Task: estimate the r2SCAN+rVV10 result for Sr$_{2}$Pd$_{4}$AgBi$_{3}$ (space group P$\bar{4}$m2, No. 115).
Answer: reflectance at a wavelength of 450 nm 41 %, reflectance at a wavelength of 550 nm 48 %, reflectance at a wavelength of 633 nm 53 % and reflectance at a wavelength of 650 nm 52 %

Q: What does r2SCAN give for CaPt4Sb2 (space group P42/mnm)?
A: The σ$_{abs}$/V for a small spherical nanoparticle in water at λ = 400–700 nm is 20 μm²/μm³ and the σ$_{abs}$/V for a small spherical nanoparticle in water at λ = 700–1350 nm is 5.7 μm²/μm³.

Task: estimate the r2SCAN shifted to the HSE06 gap + spin-orbit coupling result for Rb$_{2}$AcBiSe$_{4}$ (space group P2/m, No. 10).
Answer: calculated absorption onset energy minus bandgap 0.21 eV, direct absorption onset at α = 10 μm⁻¹ 2.42 eV, 589 nm absorption coefficient due to k-conserving transitions 1.0 per μm and maximum theoretical PV efficiency for a 0.5-micrometer-thick absorber (direct absorption only) 18.2 %

Task: estimate the r2SCAN result for Ca$_{6}$Ag$_{5}$Si (space group Cmmm, No. 65).
Answer: optical dielectric constant (real part, 633 nm) -9.6 and absorptive part ε$_{2}$ of the complex permittivity for 633 nm light 8.1

Task: estimate the r2SCAN result for Rh$_{4}$Zn$_{2}$SnGe (space group P4/mmm, No. 123).
Answer: number of 5p electrons per tin atom in filled states 2.9, mean energy of the filled tin 5p states measured from the Fermi level -4.62 eV, number of 4s electrons per germanium atom in filled states 1.4, mean energy of the filled germanium 4s states measured from the Fermi level -10.08 eV, number of 4p electrons per germanium atom in filled states 2.9 and mean energy of the filled germanium 4p states measured from the Fermi level -4.82 eV

Task: estimate the r2SCAN+rVV10 result for Cm$_{2}$GeCl$_{2}$ (space group P$\bar{3}$m1, No. 164).
Answer: ΔE to next VB (same spin) 0.01 eV

Task: estimate the r2SCAN result for Ni$_{15}$CuSb$_{4}$ (space group P4/mmm, No. 123).
Answer: number of 3d electrons per nickel atom in filled states 8.9, mean energy of the filled nickel 3d states measured from the Fermi level -2.04 eV, number of 3d electrons per copper atom in filled states 9.7, mean energy of the filled copper 3d states measured from the Fermi level -2.85 eV, number of 5s electrons per antimony atom in filled states 1.6 and mean energy of the filled antimony 5s states measured from the Fermi level -11.09 eV

Task: estimate the r2SCAN result for BaMgZn$_{2}$Ga$_{2}$ (space group P$\bar{3}$m1, No. 164).
Answer: optical dielectric constant (real part, 633 nm) 6.0 and absorptive part ε$_{2}$ of the complex permittivity for 633 nm light 29

Q: What does r2SCAN give for Hf2Pd3Pt (space group P4mm)?
A: The ε$_{2}$^inter(3 eV) is 12 and the ε$_{2}$^inter(5 eV) is 14.

Task: estimate the r2SCAN result for orthorhombic molybdenum hemicarbide.
Answer: bare intraband plasma frequency ħω_p 4.64 eV, lowest unscreened intraband plasma energy over electric-field directions 4.10 eV, solar absorptance of an opaque sample 37 %, daylight transmission at 10 nm thickness 16 %, hyperbolic spectral bandwidth Δ(ħω) 0.00 eV and absorptive part ε$_{2}$ of the interband dielectric function averaged from 800 to 2500 nm 53

Q: What does r2SCAN give for β-NaLiSO4 (space group P31c)?
A: The energy above the convex hull is 0.0 meV atom⁻¹, the atomisation energy per atom is 4.43 eV/atom and the mass per unit volume is 2.55 g/cm^3.
Measurements on NaLiSO4 (P31c) find a density of 2.54 g/cm³ (hexagonal).

Task: estimate the r2SCAN result for C14 TaCo$_{2}$.
Answer: DOS at the Fermi level 1.11 per eV per atom

Task: estimate the r2SCAN result for AgCu$_{2}$SbSe$_{4}$ (space group I$\bar{4}$2m, No. 121).
Answer: resistivity–mean free path product along the worst axis 637 ×10⁻¹⁶ Ω m²

Q: What does HSE06 give for Rb$_{3}$ThNp$_{2}$S$_{6}$ (space group C2/m, No. 12)?
A: The calculated band gap is 0.00 eV.

Q: What does r2SCAN+rVV10 give for Hf$_{5}$P$_{2}$Te$_{4}$ (space group R$\bar{3}$m, No. 166)?
A: The absorptive part ε$_{2}$ of the interband dielectric function averaged from 800 to 2500 nm is 29.

Q: What does r2SCAN+U shifted to the HSE06 gap give for vanadium(III) oxyfluoride (space group P2$_{1}$, No. 4)?
A: The long-wavelength refractive index is 2.08, the high-frequency relative permittivity is 4.31, the RI at 589 nm is 2.29, the double refraction at long wavelengths is 0.061, the birefringence Δn at 589 nm is 0.106 and the direct absorption onset at α = 1 μm⁻¹ is 2.33 eV.